First-principles data

formula & symmetry & case & functional & remark & lowest Γ-point phonon frequency excluding acoustic modes (imaginary reported as negative) [cm-1] \\
\hline
alpha-Ti & - & - & DFT (PBEsol) & - & 128.7 \\
SnS$_{2}$ & - & two-dimensional structure & DFT-LDA & - & 197.4 \\
CrBrCl & #129 & - & DFT (PBE) & - & -152.8 \\
CoCuCr$_{4}$O$_{8}$ & #216 & - & MACE-MPA-0 (machine-learned potential) & not the ground state & 116.0 \\